[GGA-PBEsol] P substituting for Ir at the metastable form of the coincidence interface of IrAl(110) with O-terminated α-quartz SiO2(0001), one solute atom per 1.27 nm², matched at 10:6 surface cells, rotated by 0°, SiO2 strained by 1.4% and -0.6% (remark: not checked against measurements; an idealized interface, with no sites tried inside the SiO2; the partner has distorted; the clean interface may be only metastable): segregation energy from a substitutional site in bulk IrAl (negative if bound) (most stable site) = -5.11 eV
[r²SCAN] W substituting for Al at the Σ3 (111)[1-10] symmetric tilt grain boundary in CsCl-type IrAl, one solute atom per 0.62 nm² (remark: not checked against measurements): segregation energy from a substitutional site in bulk IrAl (negative if bound) (most stable site) = -2.98 eV